Compound	Symmetry	Functional	Theoretical SOC-corrected band gap [eV]
monoclinic Al3Cm3Si3O12N2	C2	r²SCAN	3.60
cubic Hf6InSn	Pm-3	r²SCAN	0.00
tetragonal TiSiTe	P4/nmm	HSE	0.00
CeTe	Pm-3m	r2SCAN+rVV10	0.00
orthorhombic CaAu4In	Cmmm	r²SCAN	0.00
antiperovskite Y3SnC	-	r²SCAN	0.00
monoclinic CaPb2IrO6	P21/c	r²SCAN	0.00
NaGdHgPb	F-43m	r²SCAN	0.00
tetragonal BaCu5AuP2	P4/mmm	HSE	0.00
tetragonal La2PdAu3Zn4	P-4m2	r²SCAN	0.00
triclinic Eu2MgNpO6	P-1	r²SCAN	0.00
YPtSn3	Cmmm	r²SCAN	0.00
NiIrGaAl	P4mm	r²SCAN	0.00
monoclinic Ba4SbBr3	P2/c	HSE	0.00
orthorhombic PtZn2	Pnma	r²SCAN	0.00
cubic La4Pd12Au	Im-3m	r²SCAN	0.00
monoclinic Zr5Te8	C2/m	HSE	0.00
trigonal La2YSb3	P-3m1	HSE	0.00
trigonal Hf2CBrCl	P3m1	HSE	0.00
cubic TaNiIrAl	F-43m	r²SCAN	0.00
orthorhombic Na3Lu(CO3)3	Ama2	HSE	6.92
hexagonal Y3Mg3IrCuZn	P-6	r²SCAN	0.00
cubic Pd6AuTe	Fm-3m	r²SCAN	0.00
tetragonal TiTa2B2	P4/mbm	r²SCAN	0.00